Calculated properties

TaB₂ (space group P6/mmm), vacancy-mediated migration of Ga, on Ta's site, paired with a vacancy of Ta / optB86b-vdW on r2SCAN geometries (remark: the same calculation in r2SCAN missed its lab check) / Q at fixed vacancy concentration: 4.21 eV
Mo2C (space group Pbcn), Sn migration by the vacancy mechanism, on Mo's site, paired with a vacancy of Mo, axes a < c < b / optB86b-vdW on r2SCAN geometries (remark: the same calculation in r2SCAN missed its lab check) / Q at fixed vacancy concentration: 2.39 eV
ZrC (space group Fm3̄m), vacancy-mediated migration of In, on Zr's site, paired with a vacancy of Zr / optB86b-vdW on r2SCAN geometries (remark: the same calculation in r2SCAN missed its lab check; a lower path may be missing) / Q at fixed vacancy concentration: 2.53 eV
NbN (space group P6̄m2), vacancy-mediated migration of Ni, on N's site, paired with a vacancy of N / PBEsol on r2SCAN geometries (remark: the same calculation in r2SCAN missed its lab check) / Q at fixed vacancy concentration: 1.68 eV